Calculated properties

DFT-r2SCAN run on Ti7Si3 (space group P63mc) finished: cell volume per atom = 16.1 Å³ per atom
r2SCAN+rVV10 run on Pb3ZrO5 (space group P-1) finished: crystallographic density Dx = 8.38 g/cm^3, formation energy with respect to competing phases = 46 meV/atom, cohesive energy (E_coh) = 5.35 eV/atom
r2SCAN+rVV10 run on CuNi4Se5 (space group I4/mmm) finished: maximum on-site magnetic moment = 0.62 Bohr magnetons, magnetisation μ0M = 0.00 T, spin polarization ratio at the Fermi energy (absolute value) = 0.00 %, ferromagnetic stabilization energy relative to the lowest competing magnetic order = -6 meV per magnetic atom
r2SCAN+rVV10 run on CrVTe4 (space group P2/m) finished: crystallographic density Dx = 6.65 g/cm^3, formation energy with respect to competing phases = 21 meV/atom, cohesive energy (E_coh) = 3.56 eV/atom, N(EF) = 0.24 per eV per atom
DFT-r2SCAN run on MnCoGe2 (space group Cmcm) finished: magnetization M = 0.00 μB/atom
DFT (LDA) run on PtSe (space group R-3m) finished: elastic shear modulus = 31 GPa, Young's modulus E = 82 GPa
DFT-r2SCAN run on Li2MoTe3 (space group Cm) (remark: the magnetic order is undecided) finished: maximum on-site magnetic moment = 1.28 Bohr magnetons, magnetisation μ0M = 0.02 T, spin polarization ratio at the Fermi energy (absolute value) = 31 %, ferromagnetic stabilization energy relative to the lowest competing magnetic order = -47 meV per magnetic atom
DFT-r2SCAN run on CaSeO3 (calcium selenite) (space group R3c) finished: formation enthalpy = -1.96 eV/atom
DFT-r2SCAN run on Os2FeAl (space group P-3m1) finished: bulk elastic modulus = 259 GPa
DFT-r2SCAN run on Cr5Al2Si (space group I4/mcm) finished: crystallographic density Dx = 5.07 g/cm^3, formation energy with respect to competing phases = 131 meV/atom, cohesive energy (E_coh) = 3.73 eV/atom, N(EF) = 0.66 per eV per atom
r2SCAN+rVV10 run on CuSc2TeO6 (space group P-1) finished: magnetization M = 0.00 μB/atom
r2SCAN+rVV10 run on Au2P7 (space group C2/m), spin polarisation off finished: formation enthalpy = -0.08 eV/atom